Simulation summary

r²SCAN+rVV10 gives the band of the symmetric Si-Cl stretch of Cl bonded to Si (one mode per cell) at the reacting site after the step SiH2Cl2(g) → SiHCl2* + H* (at the two atoms of one dimer (bare Ge and bare Ge)) on clean Si(001)-2×1 (2.4 nm² cell) (remark: the product may have lower forms) a harmonic normal-mode frequency of 521 cm-1 and a harmonic vibrational frequency upon H-to-D isotopic substitution of 505 cm-1. r2SCAN predicts that B on Si's site next to a vacancy of O in α-quartz SiO2 [P3221] (charge 0, C1 symmetry, local vibrational mode: the 2nd highest of 4) (remark: its lab check passed, but had no case like this) has a mode frequency (harmonic) of 1340 cm-1 and a mode wavenumber in the harmonic approximation (defect B as B-10 rather than B-11) of 1376 cm-1.